First-principles data

* triclinic TiNa$_{3}$P$_{3}$O$_{9}$N (P1): r2SCAN+U electron occupation of the 3d subshell per titanium atom 2.1, occupied Ti 3d band centre relative to the VBM -3.49 eV, electron occupation of the 3p subshell per phosphorus atom 1.2, occupied P 3p band centre relative to the VBM -7.64 eV, electron occupation of the 2p subshell per oxygen atom 5.1, occupied O 2p band centre relative to the VBM -5.11 eV
* tetragonal Al$_{2}$Ga$_{2}$Sr (P4/nmm): DFT-r2SCAN CIELAB lightness L* 80, a* (CIELAB colour) 1, b* -5, CIELAB chroma C* 5
* monoclinic GaZn$_{11}$La (C2/m): DFT-r2SCAN electron occupation of the 4s subshell per gallium atom 1.5, centre of gravity of the occupied Ga 4s states with respect to the Fermi energy -7.21 eV, electron occupation of the 4p subshell per gallium atom 3.4, centre of gravity of the occupied Ga 4p states with respect to the Fermi energy -3.97 eV
* orthorhombic Al$_{2}$WV$_{5}$ (Pbam): DFT-r2SCAN Fermi-level density of states 0.73 per eV per atom
* Y2Ni3RhGe4 (P-4m2): DFT-r2SCAN Fermi-level density of states 0.43 per eV per atom
* hexagonal ScBa$_{3}$Te$_{5}$ (P6$_{3}$/mcm): r2SCAN+rVV10 interband part of Im ε(ω) at a photon energy of 0.5 eV 1.0, interband part of Im ε(ω) at a photon energy of 0.75 eV 0.54, interband part of Im ε(ω) at a photon energy of 1 eV 1.4, interband part of Im ε(ω) at a photon energy of 1.25 eV 1.9, interband part of Im ε(ω) at a photon energy of 1.5 eV 0.97, interband part of Im ε(ω) at a photon energy of 2 eV 1.6
* orthorhombic Co$_{5}$Ca$_{2}$B$_{4}$ (Fmmm): DFT-r2SCAN 3d-projected local density of states at the Fermi level per eV per calcium atom 0.16, 3d-projected local density of states at the Fermi level per eV per cobalt atom 0.72, 2p-projected local density of states at the Fermi level per eV per boron atom 0.31
* triclinic C$_{26}$H$_{20}$N$_{2}$S$_{6}$ (P$\bar{1}$): r2SCAN+rVV10 m$_{e}$* at 13° from c 4.5 m₀, electron effective mass at 22° from the normal to the ac plane 13 m₀, effective electron mass at 20° to the a* axis 15 m₀